{"compound": "tin dioxide (SnO2)", "space_group": "Fd-3m, no. 227", "method": "r2SCAN+rVV10", "rigidity modulus [GPa]": 15, "elastic modulus (E) [GPa]": 43, "experiment": "SnO2 (P42/mnm): shear modulus = 101.7 GPa, Young's modulus = 263 GPa (298 K)"}
{"compound": "Sc2TiB4O", "space_group": "R-3m", "system": "(01-18) surface", "method": "DFT-r2SCAN", "work function Φ [eV]": 3.49}
{"compound": "SnTi2ZrBa4O12", "space_group": "R-3m, no. 166", "method": "DFT-HSE06", "average volume per atom [Å^3/atom]": 13.4}
{"compound": "gold dioxide (AuO2)", "space_group": "P4_2/mnm, no. 136", "method": "DFT-r2SCAN", "average volume per atom [Å^3/atom]": 11.8}
{"compound": "V8Ti2O15", "space_group": "C2/c, no. 15", "method": "DFT-r2SCAN", "E_f [eV atom⁻¹]": -2.80}
{"compound": "V3Zn3Na4O12Cl", "space_group": "P-43n, no. 218", "method": "DFT-r2SCAN", "rigidity modulus [GPa]": 14, "elastic modulus (E) [GPa]": 37}
{"compound": "Pt3Ba4Si16P4", "space_group": "P-43n, no. 218", "method": "DFT-HSE06", "computed band-gap energy [eV]": 0.57}
{"compound": "BiCdSrCs2As", "space_group": "Pmc2_1, no. 26", "method": "PBE0", "E_f [eV atom⁻¹]": -0.64}